polar orthorhombic (Pca21) ZrO2 with Sm on 12.5% of the cation sites and compensating vacancies on 3.12% of the O sites, stress-free, one quasi-random Zr28Sm4O62 cell by r2SCAN+rVV10 (remark: a more distorted form of the stress-free polar phase is lower) → mean Sm charge state from Bader partitioning, positive for electron loss 2.21 e, mean Zr charge state from Bader partitioning, positive for electron loss 2.68 e, mean O charge state from Bader partitioning, positive for electron loss -1.35 e
polar Pca2₁ ZrO2 containing Sm on 6.25% of cation sites together with compensating O-site vacancies on 1.56% of O sites, stress-free, Zr30Sm2O63 SQS supercell, one configuration by r2SCAN+rVV10 → mean Sm charge state from Bader partitioning, positive for electron loss 2.19 e, mean Zr charge state from Bader partitioning, positive for electron loss 2.69 e, mean O charge state from Bader partitioning, positive for electron loss -1.35 e
ZrO2 with the monoclinic P21/c structure, Sm acceptors on 18.8% of the cation sublattice, O-site vacancies (4.69%) providing charge compensation, stress-free, Zr26Sm6O61 SQS supercell, one configuration by r2SCAN+rVV10 → mean Sm charge state from Bader partitioning, positive for electron loss 2.19 e, mean Zr charge state from Bader partitioning, positive for electron loss 2.67 e, mean O charge state from Bader partitioning, positive for electron loss -1.35 e
Sm-substituted Pbca HfO2 (antipolar orthorhombic), Sm/(all cations) = 18.8%, compensating O vacancy site fraction = 4.69%, stress-free, Hf26Sm6O61 SQS supercell, one configuration by r2SCAN+rVV10 (remark: a more distorted form of the stress-free antipolar phase is lower) → mean Sm charge state from Bader partitioning, positive for electron loss 2.20 e, mean Hf charge state from Bader partitioning, positive for electron loss 2.71 e, mean O charge state from Bader partitioning, positive for electron loss -1.37 e
antipolar orthorhombic (Pbca) Hf0.5Zr0.5O2 with Sm on 6.25% of the cation sites and compensating vacancies on 1.56% of the O sites, stress-free, one quasi-random Hf15Zr15Sm2O63 cell by r2SCAN+rVV10 → mean Sm charge state from Bader partitioning, positive for electron loss 2.19 e, mean Hf charge state from Bader partitioning, positive for electron loss 2.73 e, mean Zr charge state from Bader partitioning, positive for electron loss 2.68 e, mean O charge state from Bader partitioning, positive for electron loss -1.36 e